compound, symmetry, method, lattice energy (E_latt) [kJ mol⁻¹]
Cl2Hg7O6, P-1, r²SCAN, 378.7